Computed values

MgCdZn2O4 in P-42m by SevenNet-0 (machine-learned potential) -> arithmetic mean of the Voigt and Reuss shear moduli 33.86 GPa, polycrystalline Young's modulus (Hill) 92.57 GPa, elastic tensor component C11 139.7 GPa, elastic tensor component C12 105.5 GPa, elastic tensor component C13 104.6 GPa, elastic tensor component C33 135.3 GPa